Calculated properties

With RPBE//r2SCAN+rVV10, we obtain for the reaction GeH3SiH3(g) → GeH3* + SiH3* (dissociative adsorption) at two neighbouring rebonded atoms at a step's foot (bare Si and bare Si) on H-covered Si(001)-(2×1) with rebonded SB step edges, apart from the reacting sites (4.73 nm² cell) (remark: not checked against measurements) a reactant adsorption energy (negative if bound) of 0.06 eV and an energy of the product at the best site found, relative to the separated reactants of -2.10 eV.